We ran r2SCAN+rVV10 on CaSnN2 (space group Fdd2) and found that its net spin moment is 0.00 μB/atom.

When Ti8N5 (space group P-4m2) is calculated with DFT-r2SCAN, the net spin moment is 0.00 μB/atom.

When Cu8Ge3 (space group C2/m) is calculated with DFT-r2SCAN, the net spin moment is 0.00 μB/atom.

We ran r2SCAN+rVV10 on MnW16ReS36 (space group Pm) and found that its net spin moment is 0.00 μB/atom.

We ran r2SCAN+rVV10 on LaSbTe (space group P4/nmm) and found that its net spin moment is 0.00 μB/atom.

We ran DFT-r2SCAN on NbNiSi (space group Pnma) and found that its net spin moment is 0.00 μB/atom.

We ran DFT-r2SCAN on Tl2InCr2HfSe8 (space group C2/m) and found that its net spin moment is 0.00 μB/atom.

We ran DFT-r2SCAN on Mg2SnSiN4 (space group I-42m) and found that its net spin moment is 0.00 μB/atom.

When K3Cu3As2S6 (space group P-1) is calculated with DFT-HSE06, the net spin moment is 0.00 μB/atom.

We ran r2SCAN+D4 on Lu4Hf3Se12 (space group C2/m) and found that its net spin moment is 0.00 μB/atom.

When NaAcOTe (space group P4/nmm) is calculated with r2SCAN+rVV10, the net spin moment is 0.00 μB/atom.

We ran r2SCAN+rVV10 on Ba7Zn2In4Sn6Br2 (space group R-3m) and found that its net spin moment is 0.00 μB/atom.

We ran DFT-r2SCAN on Be9Zn3As4Te6 (space group C222) and found that its net spin moment is 0.00 μB/atom.

We ran r2SCAN+rVV10 on ScZrGe2 (space group Amm2) and found that its net spin moment is 0.00 μB/atom.

We ran DFT-r2SCAN on CeCo2P2 (space group I4/mmm) and found that its net spin moment is 0.00 μB/atom.

When FeCrO(PO4) (space group Pnma) is calculated with r2SCAN+U, the net spin moment is 0.12 μB/atom.

We ran DFT-r2SCAN on Sc2SiAs (space group I4_1/amd) and found that its net spin moment is 0.00 μB/atom.

When InAl11O17 (space group P6_3/mmc) is calculated with DFT-r2SCAN, the net spin moment is 0.00 μB/atom.

When Ni5Zn3Ga2 (space group C2/m) is calculated with DFT-r2SCAN, the net spin moment is 0.00 μB/atom.

When PbSc3Ti4NbO16 (space group P-1) is calculated with DFT-r2SCAN, the net spin moment is 0.00 μB/atom.

We ran DFT-r2SCAN on CsHfVO5 (space group Pna2_1) and found that its net spin moment is 0.00 μB/atom.

When Ru2B (space group P-6m2) is calculated with DFT-r2SCAN, the net spin moment is 0.00 μB/atom.

When Na3Bi4Te8 (space group P-3m1) is calculated with r2SCAN+rVV10, the net spin moment is 0.00 μB/atom.

We ran DFT-r2SCAN on Ra3BaSrO(O2)4 (space group P4/nmm) and found that its net spin moment is 0.00 μB/atom.